Calculated properties

r2SCAN meta-GGA run on Cl-decorated O vacancy near the interface of amorphous HfO2 on amorphous In2O3, 5.4 Å into the a-HfO2 from interface 1 (remark: one site in one model; a nearby site is lower; a lower state of another sort isn't counted; a lower structure may be missing; not checked against measurements) finished: binding energy (positive if bound) relative to a free Cl atom (Fermi level at the VBM of amorphous In2O3) = 1.98 eV, binding energy (positive if bound) relative to a free Cl atom (Fermi level at mid-gap of amorphous In2O3) = 2.54 eV, binding energy (positive if bound) relative to a free Cl atom (Fermi level at the CBM of amorphous In2O3) = 3.11 eV
HISS run on Cl-decorated O vacancy near the interface of amorphous SiO2 on amorphous InGaZnO4, 0.7 Å into the a-InGaZnO4 from interface 2 (remark: one site in one model; a lower structure may be missing; not checked against measurements) finished: binding energy (positive if bound) relative to a free Cl atom (Fermi level at the VBM of amorphous InGaZnO4) = -0.95 eV, binding energy (positive if bound) relative to a free Cl atom (Fermi level at mid-gap of amorphous InGaZnO4) = 0.83 eV, binding energy (positive if bound) relative to a free Cl atom (Fermi level at the CBM of amorphous InGaZnO4) = 2.61 eV